DFT results

Formula  Space group  System  Theory  Result
Al8Si  I4/mmm  (301)-oriented surface  r2SCAN  adsorption energy of Cl by r2SCAN -1.278 eV
Ti2CoRh  P4/mmm  (110) surface, slab: large  r2SCAN  adsorption energy of Cl by r2SCAN -2.46 eV; adsorption energy of OH by r2SCAN -2.15 eV; adsorption energy of Cl less that of OH by r2SCAN -0.302 eV
Ni2CoSe4  C2/m  (20-1)-oriented surface, slab: large  r2SCAN  adsorption energy of Cl by r2SCAN 0.00 eV; adsorption energy of H2O by r2SCAN -0.42 eV; adsorption energy of Cl less that of H2O by r2SCAN 0.42 eV
Y2Al3Si  Pmm2  (111)-oriented surface  r2SCAN  adsorption energy of Cl by r2SCAN -2.274 eV
ZrNi3Si2  C2/m  (11-3)-oriented surface, slab: large  r2SCAN  adsorption energy of Cl by r2SCAN -2.00 eV; adsorption energy of OH by r2SCAN -1.22 eV; adsorption energy of Cl less that of OH by r2SCAN -0.781 eV
Sr3CaMn2O8  P4mm  (001)-oriented surface  r2SCAN  adsorption energy of Cl by r2SCAN 0.32 eV
NiIrO4  Cmmm  (010)-oriented surface  r2SCAN  adsorption energy of Cl by r2SCAN 0.71 eV
ordered Hf0.5Ti1.5N  Amm2  (010)-oriented surface  r2SCAN  adsorption energy of Cl by r2SCAN -3.51 eV
Ti2GaN  P63/mmc  (10-10)-oriented surface  r2SCAN  adsorption energy of Cl by r2SCAN -2.169 eV
GdCoAl5  P4/mmm  (001)-oriented surface  r2SCAN  adsorption energy of Cl by r2SCAN -2.188 eV
Zr2Ni2Pb  Cmmm  (001)-oriented surface, slab: large  r2SCAN  adsorption energy of Cl by r2SCAN -3.13 eV; adsorption energy of OH by r2SCAN -2.45 eV; adsorption energy of Cl less that of OH by r2SCAN -0.681 eV
LaMg6Ge2  P4/mmm  (001)-oriented surface  r2SCAN  adsorption energy of Cl by r2SCAN -2.06 eV
FeCo4Al3  P4/mmm  (110) surface  r2SCAN  adsorption energy of Cl by r2SCAN -1.555 eV
Ni3Cu7  R-3m  (0001)-oriented surface, slab: large  r2SCAN  adsorption energy of Cl by r2SCAN -1.14 eV; adsorption energy of OH by r2SCAN 0.00 eV; adsorption energy of Cl less that of OH by r2SCAN -1.141 eV
CeCo3B2  P6/mmm  (10-11) surface  r2SCAN  adsorption energy of Cl by r2SCAN -2.307 eV
Hf3Te2  I4/mmm  (001) surface  r2SCAN  adsorption energy of Cl by r2SCAN -0.13 eV